Rb2GeBr3Cl2I (Cm) / PET-OMat-S (machine-learned potential) / volume 36.0 Å³ per atom
La4SnAsTe2 (P2/m), on the lattice of La4GeAsTe2 / DFT-HSE06 / theoretical band gap 0.00 eV
BaCuMnS3 (P21/m) / DFT-PBEsol / formation energy -1.01 eV per atom
Ru3Cr (Imm2, orthorhombic) / WC / density of states within about 0.2 eV of the Fermi level 1.000 states/eV per atom / mean Fermi velocity 4.047 10⁵ m/s
SnFe3S2 (P6_3/mmc, hexagonal) / rVV10+SOC / density of states within about 0.4 eV of the Fermi level 0.843 states/eV per atom / largest spin moment on one atom 2.808 μB / largest orbital moment on one atom, in size 0.067 μB
ThCr2Ge2 (I4/mmm), at 7.5 GPa / DFT-PBEsol / volume 16.8 Å³ per atom
BiTeSe3 (P2_1/m, monoclinic) / DFT-r2SCAN / shortest distance from Se to its first shell of neighbours 2.461 Å / longest distance from Se to its first shell of neighbours 3.405 Å
Li2Pd5Sb (I4/mmm, tetragonal), on the lattice of Pd5Cu2Sb / DFT-HSE06 / density of states within about 0.2 eV of the Fermi level 0.287 states/eV per atom
Ga2GeSe5 (Cmcm, orthorhombic) / DFT-HSE06 / theoretical band gap 0.00 eV
MoMnFeGa (F-43m) / vdW-DF-C09 (remark: without LO-TO splitting) / highest zone-center phonon frequency 302 cm⁻¹
Ga3BN2P2 (P3m1) / DFT-r2SCAN / density of states within about 0.2 eV of the Fermi level 0.046 states/eV per atom
Zn3HgBeTe5 (Imm2, orthorhombic) / DFT-r2SCAN / hole mass (harmonic mean over directions) 0.236 m_e
rhombohedral LaGaO3 (R-3c) / OFR2 / hole mass (harmonic mean over directions) 1.315 m_e
Pb5SSe4 (Immm, orthorhombic) / DFT (LDA) (remark: doubtful: it includes the strain energy of another functional's geometry) / formation energy -0.52 eV per atom
PbSc2 (P4/nmm, tetragonal) / DFT-r2SCAN / theoretical band gap 0.00 eV
BeMg3N2O (P4/mmm, tetragonal) / MACE-MPA-0 (machine-learned potential) / elastic constant C44 62.02 GPa / Poisson's ratio (Hill average) 0.252 / longitudinal speed of sound in a polycrystal 9.614 km/s / transverse speed of sound in a polycrystal 5.536 km/s / elastic Debye temperature 839.9 K